compound	space group	case	theory	result
trigonal GaAlN2 (gallium aluminum nitride)	P3m1, #156	(11-20) surface plane, 7.9-Å-thick slab	PBE0@PBE	theoretical smallest direct gap 4.010 eV
LaB6	Pm-3m	C substituting for B, 1 in 24	DFT-PBEsol	density of states within about 0.4 eV of the Fermi level 0.132 states/eV per atom
chalcopyrite CdGeAs2(110) surface	I-42d, #122	4.3-Å-thick slab	DFT-HSE06	electron affinity 4.16 eV
ScGe2SbS5	P3m1	sheet, 1 layer	rev-vdW-DF2	cleavage energy 0.37 J/m²